First-principles data

DFT-r2SCAN predicts that the 151Eu Mössbauer spectrum of EuC2 [C2/c] has an isomer shift against EuF3 (Eu) of -8.5 mm/s, a quadrupole coupling (Eu) of 9.22 mm/s, a field gradient Vzz (Eu) of 7.33 ×10²¹ V/m² and a field gradient's asymmetry (Eu) of 0.36. r2SCAN+rVV10 gives KSrTaSe4 [P21/m] a formation energy of -1.47 eV/atom. r2SCAN+U gives Cs2BaU2O7 [I4/mmm] an electrons per atom (filled shells, U 5f) of 2.6, a band centre from the valence band top (filled shells, U 5f) of -1.52 eV, an electrons per atom (filled shells, O 2p) of 4.8 and a band centre from the valence band top (filled shells, O 2p) of -2.76 eV. r2SCAN+rVV10 predicts that C$_{2}$H$_{8}$Br$_{2}$N$_{2}$Zn [Ima2] has a mean Bader basin volume (N) of 12.8 Å³, a mean Bader basin volume (H) of 4.9 Å³, a mean Bader basin volume (Zn) of 12.6 Å³, a mean Bader basin volume (C) of 7.4 Å³ and a mean Bader basin volume (Br) of 37.4 Å³. r2SCAN+rVV10 gives Cs2ZnHfS4 [Fddd] a volume of 31.8 Å³/atom. r2SCAN+rVV10 predicts that Ca$_{2}$Zr$_{2}$BiSb [P4mm] has a mean Bader charge (Ca) of 1.35 e, a mean Bader charge (Zr) of 0.53 e, a mean Bader charge (Bi) of -1.83 e and a mean Bader charge (Sb) of -1.92 e. DFT-r2SCAN gives Ti5MoZn4 [P4/mmm] a mean Bader basin volume (Ti) of 11.8 Å³, a mean Bader basin volume (Mo) of 21.2 Å³ and a mean Bader basin volume (Zn) of 18.9 Å³. DFT-r2SCAN gives Au$_{10}$Ga$_{2}$Bi [P$\bar{1}$] a states at the Fermi level of 0.31 per eV per atom.